Simulation summary

[r2SCAN ΔSCF on r2SCAN+rVV10 geometries] bare GaAs(110), surface As atom (bonded to 3 Ga, and to Al of the adsorbate; 0.2 Å below the adsorbate-free surface's top heavy atom) beside intact adsorbed AlEt3, coverage 0.74 per nm² (remark: its lab check passed, but had no case like this; partly dissociated, with a bond stretched by over 18%; its calibration, in a metal, may not carry over): As 3d5/2 BE (vs. E_vac of the adsorbate-free surface, one-point calibration to experiment) = 45.92 eV